Within DFT (PBE), tetragonal Hf<sub>2</sub>Nb<sub>3</sub> (I4/mmm, #139) (wavelength: 633, thickness: 10) is found to have a lowest principal plasma energy of 4.79 eV, a reflectance R at λ = 633 nm of 56 %, a plasmonic FOM (−Re ε/Im ε) at 633 nm of 0.53, a CIELAB L* of 74, an a* value of 6 and a yellowness (b*) of -1.